Simulation summary

Calculations on Ge:Ga (60 nm, 4×10²⁰ cm⁻³) on Ge:P (1×10¹⁸ cm⁻³) annealed for 0.9 s at 700 °C with r2SCAN solubilities by mass action, with pair-diffusion equations yield an active dopant concentration at the surface of 39.6 10¹⁹ cm⁻³.
With r2SCAN solubility by mass action in a pair-diffusion simulation, we obtain for 40 nm Si with [As] = 5×10²⁰ cm⁻³ on a background of [B] = 1×10¹⁸ cm⁻³ (anneal: 1250 °C, 0.0013 s, interstitial multiplier 5) an active dopant concentration at the surface of 24.0 10¹⁹ cm⁻³.
With r2SCAN solubility by mass action in a pair-diffusion simulation, we obtain for Si:P (40 nm, 4×10²⁰ cm⁻³) on Si:B (2×10¹⁸ cm⁻³) annealed for 0.001 s at 1165 °C an active dopant concentration at the surface of 25.3 10¹⁹ cm⁻³.
Calculations on 30 nm Sb-doped Ge (2×10¹⁹ cm⁻³) on Ga-doped Ge (1×10¹⁶ cm⁻³) after annealing at 780 °C for 0.0135 s with VASP (LDA) yield an active dopant concentration at the surface of 1.51 10¹⁹ cm⁻³.